compound & space group & functional & density of states within about 0.2 eV of the Fermi level [states/eV per atom] & spin polarisation near the Fermi level [%] & largest spin moment on one atom [μB] \\
\hline
TiVO4 & Cmmm & GGA-PBEsol & 0.484 & 99.04 & 0.923 \\